Simulation summary

tetragonal BiBa₂Cs₂Sb [P4̄m2] | DFT (PBEsol) | lowest Γ-point phonon frequency excluding acoustic modes (imaginary reported as negative) 18.32 1/cm
CrAs2 [P-6m2] | BEEF-vdW | lowest Γ-point phonon frequency excluding acoustic modes (imaginary reported as negative) 160.6 1/cm
AgAlGe [F-43m] | DFT (PBEsol) | lowest Γ-point phonon frequency excluding acoustic modes (imaginary reported as negative) 116.3 1/cm
rhombohedral PbVO₂ [R3̄m], +2% [11̄00] uniaxial strain | DFT (r2SCAN) | lowest Γ-point phonon frequency excluding acoustic modes (imaginary reported as negative) 28.94 1/cm
tetragonal ZnHfAl [I4mm] | DFT (PBEsol) | lowest Γ-point phonon frequency excluding acoustic modes (imaginary reported as negative) 132.5 1/cm | ρph(300 K) in the ab plane 16.73 μΩ cm | ρph(300 K) along c 44.75 μΩ cm | EPC constant λ 0.458 | mean free path le of conduction electrons at room temperature 5.900 nm
trigonal Sn₃Ge₈Pb [P3m1], (112̄0)-plane biaxial strain: -2.25% | rev-vdW-DF2 | lowest Γ-point phonon frequency excluding acoustic modes (imaginary reported as negative) 21.25 1/cm
PtTe [P63/mmc] | hybrid DFT (HSE06) | lowest Γ-point phonon frequency excluding acoustic modes (imaginary reported as negative) 36.31 1/cm
In2GaAlP4 [P3m1] | hybrid DFT (HSE06) | lowest Γ-point phonon frequency excluding acoustic modes (imaginary reported as negative) 50.59 1/cm